Simulation summary

With r²SCAN with HSE06's shift, we obtain for amorphous B53Si41P6 oxide (remark: a learned potential made the glass) a calculated Tauc optical gap of 8.23 eV and a refractive index n at λ = 633 nm of 1.468.

Calculations on amorphous (Ta2O5)0.308(Nb2O5)0.231(TiO2)0.354(ZrO2)0.108 with r²SCAN+rVV10 (remark: a learned potential made the glass) yield a mass density of 5.746 g/cm³, an E of 94.8 GPa, an average cation coordination of 5.75, a mean bond length of 1.971 Å and a formation energy E_f of -3.06 eV per atom.

Calculations on amorphous (HfO2)0.715(Al2O3)0.212(SiO2)0.073 with r²SCAN with HSE06's shift (remark: a learned potential made the glass) yield a calculated Tauc optical gap of 5.79 eV and a refractive index n at λ = 633 nm of 1.939.

Calculations on amorphous As27Si13Ge5Te28.6Se26.4 with r²SCAN+D3 (remark: a learned potential made the glass) yield a calculated band gap excluding tail states of 1.44 eV.

Calculations on amorphous (In2O3)0.418(SnO2)0.34(GeO2)0.241 with DFT (r2SCAN) (remark: a learned potential made the glass) yield a zero-frequency dielectric constant of 14.8.

Calculations on amorphous (Nb2O5)0.689(Al2O3)0.198(TiO2)0.113 with DFT (r2SCAN) (remark: a learned potential made the glass) yield a zero-frequency dielectric constant of 20.3.

With r²SCAN+rVV10, we obtain for amorphous (In2O3)0.25(ZnO)0.389(Ga2O3)0.139(SnO2)0.222 (remark: a learned potential made the glass) a mass density of 6.239 g/cm³, an E of 105 GPa, an average cation coordination of 5.02, a mean bond length of 2.047 Å and a formation energy E_f of -1.77 eV per atom.

Calculations on amorphous (PbO)0.5(SiO2)0.5 with DFT (r2SCAN) (remark: a learned potential made the glass) yield a zero-frequency dielectric constant of 12.0.

Calculations on amorphous (La2O3)0.46(HfO2)0.54 with DFT (r2SCAN) (remark: a learned potential made the glass) yield a zero-frequency dielectric constant of 24.1.

Calculations on amorphous Si81Ta19 oxynitride with 28% N with DFT (r2SCAN) (remark: a learned potential made the glass) yield an energy of formation of -2.282 eV per atom.

Calculations on amorphous Ge31Te15S54 with DFT (r2SCAN) (remark: a learned potential made the glass) yield a zero-frequency dielectric constant of 7.92.

With r²SCAN+rVV10, we obtain for amorphous Si57H43 (at.%, 1.748 g/cm3) (remark: a learned potential made the glass) an E of 42.9 GPa, an average coordination number of 3.99, a mean bond length of 2.344 Å, a formation energy E_f of 0.162 eV per atom and a pressure (p) of 0.79 GPa.